{"compound": "Mn substituting for Al at the Σ5 (210)[001] symmetric tilt grain boundary in L12 Al3Sc", "system": "0.89 solute atoms per nm²", "method": "RPBE", "remark": "not checked against measurements", "E_seg (best site, relative to the matching site in bulk Al3Sc, negative if bound) [eV]": -0.59}